compound & case & theory & remark & result \\
\hline
MgZnO2 (Pmc21) with Zr on 6.25% of the Mg sites (1.3×10²¹ cm⁻³) & ordered alloy, periodic array of neutral dopants, at the undoped r2SCAN lattice, no spin-orbit coupling & LAK on r2SCAN geometries & the same calculation in HSE06 missed its lab check & optical band gap widening of the undoped host with the same number of electrons in the rigid-band model 1.577 eV; rigid-band conductivity effective mass of the pure host at the same free-electron density 0.596 m_0; unscreened plasma frequency ħω_p (rigid-band model of the undoped host, same electron density) 2.47 eV \\
heavily nitrogen-doped ZnTe (F-43m, 1.1×10²¹ dopant atoms/cm³ on 6.25% of the tellurium sites) & neutral dopants in a periodic supercell, lattice constants fixed at the undoped r2SCAN+rVV10 values, without SOC & TASK on r2SCAN geometries & the same calculation in HSE06 missed its lab check & blue shift of the absorption edge -0.226 eV; hole optical effective mass 0.582 m_0; unscreened Drude plasma energy 1.62 eV \\
Te-doped InN (P63mc, 1.39% of N sites substituted, 4.5×10²⁰ cm⁻³) & periodic charge-neutral doping, pristine r2SCAN lattice constants, SOC not included & r²SCAN & the same calculation in HSE06 missed its lab check & optical band gap widening of the undoped host with the same number of electrons in the rigid-band model 1.357 eV; rigid-band conductivity effective mass of the pure host at the same free-electron density 0.334 m_0; unscreened plasma frequency ħω_p (rigid-band model of the undoped host, same electron density) 1.36 eV \\
Na-doped CdTe (F-43m, 2.3×10²⁰ cm⁻³, 1.56% of Cd sites substituted) & neutral dopants in a periodic supercell, lattice constants fixed at the undoped r2SCAN+rVV10 values, without SOC & TASK on r2SCAN geometries & the same calculation in HSE06 missed its lab check & blue shift of the absorption edge 0.173 eV; hole optical effective mass 0.645 m_0; unscreened Drude plasma energy 0.695 eV \\